Simulation summary

Calculations on the gas-phase oxidative addition of CH₃CH₂I to IrH(PF₃)₃ to form IrH(C₂H₅)I(PF₃)₃ with ωB97X-D3(BJ) yield a Hirshfeld atomic charge q(Ir) in the product of -0.08 e.